First-principles data

We ran r2SCAN+SOC on TiTaAlC (titanium tantalum aluminum carbide) (P63mc) and found that its heat of formation is -0.77 eV/atom.
When LaTiAu2Ga (I-4m2) is calculated with HISS (remark: without LO-TO splitting), the highest Γ-point phonon frequency is 214 cm⁻¹.
When the Mg-Cd-Zn compound MgCdZn2 (I4/mmm) (on the lattice of MgAuZn2) is calculated with BEEF-vdW, the electronic DOS in a window of about ±0.2 eV centered on the Fermi energy is 0.328 states/eV per atom and the Fermi-surface average of v_F is 11.43 10⁵ m/s.
When Sb3S2 (R-3m) is calculated with HSE06 hybrid DFT, the heat of formation is -0.01 eV/atom.
We ran r2SCAN meta-GGA on Zn3Mg2Se4Te (R3m) (-3.6% uniaxial strain along [1-100], other dimensions held) and found that its theoretical band gap is 1.00 eV.
When Ge8SSe3Te4 (R-3m) is calculated with GAM, the harmonic average of the effective mass of holes over crystal directions is 0.073 m_0.
We ran r2SCAN meta-GGA on half-Heusler CoTiAs (at 16 GPa) and found that its volume per atom is 13.3 A^3/atom.
When K5AuI4 (C2/m) is calculated with r2SCAN+rVV10, the volume per atom is 41.5 A^3/atom.
When the Nb-W compound NbW3 (Immm) (at 8 GPa) is calculated with HSE06 hybrid DFT, the electronic DOS in a window of about ±0.2 eV centered on the Fermi energy is 0.297 states/eV per atom and the Fermi-surface average of v_F is 9.316 10⁵ m/s.
When Ba2Sc2Ag2Te5Se (Amm2) is calculated with SG4, the heat of formation is -1.19 eV/atom.
We ran DFT-LDA on chalcopyrite CdSnAs2 (I-42d) and found that its minimum optical phonon frequency ω_min at the Γ point (imaginary modes negative) is 41.74 cm⁻¹.
We ran HSE06 hybrid DFT on Heusler SnNi2V and found that its electronic DOS in a window of about ±0.2 eV centered on the Fermi energy is 0.492 states/eV per atom, its electron spin polarization in an energy window around E_F is 22.43 % and its maximum local spin moment is 2.193 Bohr magnetons.
When the Au-Pd-Sn compound AuPdSn (F-43m) is calculated with PET-OMAD-S (machine-learned potential), the heat of formation is -0.13 eV/atom.
When the Ni-Sn compound Ni8Sn (I4/mmm) is calculated with AM05 (remark: doubtful: it includes the strain energy of another functional's geometry), the heat of formation is -0.07 eV/atom.
We ran r2SCAN meta-GGA on BiAlS3 (P21/m) and found that its heat of formation is -0.82 eV/atom.
We ran r2SCAN meta-GGA on Tl2YScTe3S (Pm) and found that its volume per atom is 31.4 A^3/atom.